Computed values

r²SCAN gives orthorhombic Ba$_{4}$Pd$_{3}$Cu (#25) an ε″ (interband, 3 eV) of 11 and an ε″ (interband, 5 eV) of 3.2. r²SCAN predicts that Y3MgNi8 (R3m) has an ε″ (interband, 0.5 eV) of 92, an ε″ (interband, 0.75 eV) of 73, an ε″ (interband, 1 eV) of 44, an ε″ (interband, 1.25 eV) of 34, an ε″ (interband, 1.5 eV) of 31 and an ε″ (interband, 2 eV) of 19. r²SCAN gives G-phase Zr$_{6}$Ni$_{7}$Al$_{16}$ an ε″ (interband, 3 eV) of 13 and an ε″ (interband, 5 eV) of 13. r²SCAN gives YTaN2 (P63/mmc) an ε″ (interband, 3 eV) of 16 and an ε″ (interband, 5 eV) of 6.9. r²SCAN gives Ca2Zn5Ga (Cmcm) an ε″ (interband, 0.5 eV) of 101, an ε″ (interband, 0.75 eV) of 70, an ε″ (interband, 1 eV) of 49, an ε″ (interband, 1.25 eV) of 31, an ε″ (interband, 1.5 eV) of 21 and an ε″ (interband, 2 eV) of 14. r2SCAN+rVV10 gives CuAu-type CuInSe$_{2}$ an ε″ (interband, 0.5 eV) of 3.1, an ε″ (interband, 0.75 eV) of 2.8, an ε″ (interband, 1 eV) of 2.7, an ε″ (interband, 1.25 eV) of 3.2, an ε″ (interband, 1.5 eV) of 3.8 and an ε″ (interband, 2 eV) of 5.8. r2SCAN+rVV10 gives Zr4GeTe5 (C2/m) an ε″ (interband, 3 eV) of 8.6 and an ε″ (interband, 5 eV) of 9.7. r²SCAN gives orthorhombic Y$_{3}$RhPt$_{2}$GaSn$_{2}$ (#38) an ε″ (interband, 3 eV) of 17 and an ε″ (interband, 5 eV) of 8.6. r²SCAN gives tetragonal Ni$_{5}$SnAs (#123) an ε″ (interband, 3 eV) of 11 and an ε″ (interband, 5 eV) of 7.3. r²SCAN predicts that tetragonal V$_{2}$FeRu (#123) has an ε″ (interband, 0.5 eV) of 65, an ε″ (interband, 0.75 eV) of 88, an ε″ (interband, 1 eV) of 43, an ε″ (interband, 1.25 eV) of 30, an ε″ (interband, 1.5 eV) of 26 and an ε″ (interband, 2 eV) of 28. r²SCAN gives cubic Mg$_{3}$Ni$_{2}$Ge (#227) an ε″ (interband, 3 eV) of 14 and an ε″ (interband, 5 eV) of 5.7. r²SCAN gives orthorhombic AgAuP$_{4}$ (#65) an ε″ (interband, 3 eV) of 8.8 and an ε″ (interband, 5 eV) of 11. r²SCAN predicts that Hf2ZnN (P63/mmc) has an ε″ (interband, 0.5 eV) of 21, an ε″ (interband, 0.75 eV) of 19, an ε″ (interband, 1 eV) of 24, an ε″ (interband, 1.25 eV) of 29, an ε″ (interband, 1.5 eV) of 25 and an ε″ (interband, 2 eV) of 21. r2SCAN+rVV10 gives rhombohedral Cs$_{2}$Pd$_{2}$Au (#166) an ε″ (interband, 3 eV) of 3.2 and an ε″ (interband, 5 eV) of 2.7. r²SCAN predicts that Ti2MnNiPd2Al2 (P-4m2) has an ε″ (interband, 3 eV) of 21 and an ε″ (interband, 5 eV) of 7.0. r²SCAN gives Sc2Ni2Rh4P (I4/mmm) an ε″ (interband, 3 eV) of 15 and an ε″ (interband, 5 eV) of 8.8. r²SCAN predicts that La3Ru2Ag (P4/mmm) has an ε″ (interband, 3 eV) of 16 and an ε″ (interband, 5 eV) of 7.2. r²SCAN gives MgVCo2 (P4/mmm) an ε″ (interband, 3 eV) of 24 and an ε″ (interband, 5 eV) of 8.1. r²SCAN gives orthorhombic In$_{3}$Sn (#71) an ε″ (interband, 3 eV) of 4.6 and an ε″ (interband, 5 eV) of 1.4. r²SCAN gives rhombohedral MgIr$_{4}$Ga$_{3}$ (#166) an ε″ (interband, 0.5 eV) of 22, an ε″ (interband, 0.75 eV) of 19, an ε″ (interband, 1 eV) of 16, an ε″ (interband, 1.25 eV) of 18, an ε″ (interband, 1.5 eV) of 18 and an ε″ (interband, 2 eV) of 16. r2SCAN+rVV10 predicts that LaAuBi (R-3m) has an ε″ (interband, 0.5 eV) of 68, an ε″ (interband, 0.75 eV) of 38, an ε″ (interband, 1 eV) of 32, an ε″ (interband, 1.25 eV) of 21, an ε″ (interband, 1.5 eV) of 13 and an ε″ (interband, 2 eV) of 12. r²SCAN predicts that hexagonal Ti$_{4}$SnC$_{2}$Bi (#187) has an ε″ (interband, 0.5 eV) of 63, an ε″ (interband, 0.75 eV) of 40, an ε″ (interband, 1 eV) of 26, an ε″ (interband, 1.25 eV) of 20, an ε″ (interband, 1.5 eV) of 22 and an ε″ (interband, 2 eV) of 17. r²SCAN gives monoclinic Pd$_{8}$GeBi$_{2}$ (#12) an ε″ (interband, 3 eV) of 11 and an ε″ (interband, 5 eV) of 6.9. r²SCAN gives hexagonal La$_{3}$Pt$_{2}$In$_{3}$ (#189) an ε″ (interband, 0.5 eV) of 69, an ε″ (interband, 0.75 eV) of 50, an ε″ (interband, 1 eV) of 39, an ε″ (interband, 1.25 eV) of 36, an ε″ (interband, 1.5 eV) of 29 and an ε″ (interband, 2 eV) of 13. r²SCAN gives Cr2Mn2Fe2GeSi (P-4m2) an ε″ (interband, 3 eV) of 15 and an ε″ (interband, 5 eV) of 8.3. r²SCAN predicts that Zn2Sb (C2/m) has an ε″ (interband, 3 eV) of 22 and an ε″ (interband, 5 eV) of 3.9. r²SCAN predicts that MgGaSn2 (P4/mmm) has an ε″ (interband, 0.5 eV) of 145, an ε″ (interband, 0.75 eV) of 89, an ε″ (interband, 1 eV) of 71, an ε″ (interband, 1.25 eV) of 50, an ε″ (interband, 1.5 eV) of 29 and an ε″ (interband, 2 eV) of 17. r²SCAN predicts that rhombohedral TiBe$_{3}$ (#166) has an ε″ (interband, 3 eV) of 14 and an ε″ (interband, 5 eV) of 7.3. r2SCAN+U predicts that cubic Sr$_{4}$NiSb$_{3}$O$_{12}$ (#229) has an ε″ (interband, 3 eV) of 0.22 and an ε″ (interband, 5 eV) of 1.4. r²SCAN predicts that tetragonal ScNi$_{2}$Ge$_{2}$Si (#139) has an ε″ (interband, 0.5 eV) of 69, an ε″ (interband, 0.75 eV) of 37, an ε″ (interband, 1 eV) of 24, an ε″ (interband, 1.25 eV) of 21, an ε″ (interband, 1.5 eV) of 20 and an ε″ (interband, 2 eV) of 19. r²SCAN gives tetragonal Ti$_{4}$Pd$_{5}$Zn (#123) an ε″ (interband, 0.5 eV) of 69, an ε″ (interband, 0.75 eV) of 46, an ε″ (interband, 1 eV) of 38, an ε″ (interband, 1.25 eV) of 33, an ε″ (interband, 1.5 eV) of 25 and an ε″ (interband, 2 eV) of 16. r²SCAN gives Mg2Zn6Ga (P-3m1) an ε″ (interband, 3 eV) of 10 and an ε″ (interband, 5 eV) of 2.0.